| Formula | Case | Functional | Remark | Result |
|---|---|---|---|---|
| pristine (010) facet of Pnma NiSi (smallest lattice constant b) | N atom (bonded to 2 C and Hf, and to Ni of the surface) of intact adsorbed HfCp(NMe2)3, surface coverage 0.44 nm⁻² | r2SCAN+rVV10 | the thin slab distorts; the surface is metastable, as it has a lower form | N–C bond length 1.47 Å; N–Hf bond length 2.12 Å; length of the N-Ni bond to the substrate 2.08 Å; Δz above the uppermost heavy atom of the adsorbate-free surface 2.4 Å |
| NH2- and NH-covered beta-phase Si3N4(0001) (6.0 and 6.0 per nm², respectively) | N atom (in C4H12N2Si; bonded to 2 C and Si; accepting an H bond from N; one of 2 alike) of the adsorbed product of the step N-SiH(NMe2)2* + H → N-Si(NMe2)2* + H2 (earlier: SiH(NMe2)3 binds at N-H and loses NMe2 as HNMe2), surface coverage 0.67 nm⁻² | r2SCAN+rVV10 | the product may have lower forms | N–C bond length 1.45 Å; N–Si bond length 1.73 Å; length of the hydrogen bond accepted from nitrogen, measured between H and the acceptor 2.26 Å; Δz above the uppermost heavy atom of the adsorbate-free surface 2.3 Å |